DFT results

r2SCAN + Landauer transport run on cobalt-containing Σ = 3 (111)[11̄0] symmetrical tilt (coherent twin) boundary in face-centred cubic Rh, replacing Rh, 3.2 solute atoms per nm² (remark: this method missed its lab check on pure metals' clean boundaries; what a magnetic solute adds depends strongly on the functional; may not be converged) finished: specific resistance added to the clean boundary's = 0.133 fΩ m², specific resistance = 0.206 fΩ m², mean electron reflection probability = 31.3 %, Landauer conductance per area = 1.519 ×10¹⁵ S/m²
PBEsol + Landauer transport run on Σ7 (111) twist GB in fcc Cu containing Si, replacing Cu, 2.58 solute atoms per nm² (remark: the same calculation in r2SCAN missed its lab check on pure metals' clean boundaries; the solute changed the boundary's structure; may not be converged) finished: specific resistance added to the clean boundary's = 0.059 fΩ m², specific resistance = 0.165 fΩ m², mean electron reflection probability = 15.5 %, Landauer conductance per area = 0.9412 ×10¹⁵ S/m²
r2SCAN + Landauer transport run on C solute at the Σ5(001) twist GB in bcc W, interstitial impurity, 1.0 impurity atoms per nm² (remark: this method missed its lab check on pure metals' clean boundaries; may not be converged) finished: specific resistance added to the clean boundary's = -0.26 fΩ m², specific resistance = 1.75 fΩ m², mean electron reflection probability = 60.8 %, Landauer conductance per area = 0.3469 ×10¹⁵ S/m²
LAK + Landauer transport run on Sn on the Ni site at the (011) twin boundary in MnP-type NiSi, solute concentration per unit boundary area: 3.01 nm⁻² (remark: the same calculation in r2SCAN missed its lab check on pure metals' clean boundaries; the solute changed the boundary's structure; may not be converged) finished: specific resistance added to the clean boundary's = 0.41 fΩ m², specific resistance = 2.30 fΩ m², mean electron reflection probability = 56.3 %, Landauer conductance per area = 0.2447 ×10¹⁵ S/m²
r2SCAN + Landauer transport run on Ag substituting for Cu at the (211) twin boundary of θ-CuAl₂, solute concentration per unit boundary area: 1.36 nm⁻² (remark: this method missed its lab check on pure metals' clean boundaries; may include another fault beside the boundary; may not be converged) finished: specific resistance added to the clean boundary's = -0.003 fΩ m², specific resistance = 0.911 fΩ m², mean electron reflection probability = 46.4 %, Landauer conductance per area = 0.5095 ×10¹⁵ S/m²
r2SCAN + Landauer transport run on Si substituting for Al at the Σ5 (210)[001] symmetric tilt grain boundary in CsCl-type NiAl, 1.36 solute atoms per nm² (remark: this method missed its lab check on pure metals' clean boundaries; may not be converged) finished: specific resistance added to the clean boundary's = 0.033 fΩ m², specific resistance = 0.850 fΩ m², mean electron reflection probability = 46.4 %, Landauer conductance per area = 0.5455 ×10¹⁵ S/m²
LAK + Landauer transport run on zinc at a Σ3 (112)[11̄0] symmetrical tilt grain boundary in face-centered cubic iridium, replacing Ir, 5.52 solute atoms per nm² (remark: the same calculation in r2SCAN missed its lab check on pure metals' clean boundaries; may not be converged) finished: specific resistance added to the clean boundary's = 0.467 fΩ m², specific resistance = 1.07 fΩ m², mean electron reflection probability = 67.8 %, Landauer conductance per area = 0.6336 ×10¹⁵ S/m²
PBEsol + Landauer transport run on Σ9 (221)[11̄0] symmetric tilt grain boundary in fluorite CoSi₂ with Ti at the Co site, solute concentration per unit boundary area: 0.79 nm⁻² (remark: the same calculation in r2SCAN missed its lab check on pure metals' clean boundaries; may not be converged) finished: specific resistance added to the clean boundary's = 0.33 fΩ m², specific resistance = 2.23 fΩ m², mean electron reflection probability = 64.6 %, Landauer conductance per area = 0.2903 ×10¹⁵ S/m²
r2SCAN + Landauer transport run on B-decorated (202̄1)[12̄10] symmetric tilt grain boundary in hcp Ru, interstitial impurity, 4.18 impurity atoms per nm² (remark: this method missed its lab check on pure metals' clean boundaries; may not be converged) finished: specific resistance added to the clean boundary's = 0.012 fΩ m², specific resistance = 0.479 fΩ m², mean electron reflection probability = 41.8 %, Landauer conductance per area = 0.8736 ×10¹⁵ S/m²
LAK + Landauer transport run on Zn-doped Σ11(332)[11̄0] symmetric tilt grain boundary in bcc Mo, replacing Mo, 4.3 solute atoms per nm² (remark: the same calculation in r2SCAN missed its lab check on pure metals' clean boundaries; may not be converged) finished: specific resistance added to the clean boundary's = -0.067 fΩ m², specific resistance = 0.890 fΩ m², mean electron reflection probability = 50.7 %, Landauer conductance per area = 0.5698 ×10¹⁵ S/m²
LAK + Landauer transport run on Sn substituting for Ti at the (113) twin boundary in C54 TiSi2, 1.4 solute atoms per nm², with a the shortest axis and c the longest (remark: the same calculation in r2SCAN missed its lab check on pure metals' clean boundaries; may not be converged) finished: specific resistance added to the clean boundary's = 0.41 fΩ m², specific resistance = 2.07 fΩ m², mean electron reflection probability = 55.6 %, Landauer conductance per area = 0.2687 ×10¹⁵ S/m²
PBEsol + Landauer transport run on Cu at the Σ5 CSL twist boundary on the (001) plane of fcc Al, replacing Al, 1.25 solute atoms per nm² (remark: the same calculation in r2SCAN missed its lab check on pure metals' clean boundaries; the solute changed the boundary's structure; may not be converged) finished: specific resistance added to the clean boundary's = 0.006 fΩ m², specific resistance = 0.228 fΩ m², mean electron reflection probability = 26.0 %, Landauer conductance per area = 1.140 ×10¹⁵ S/m²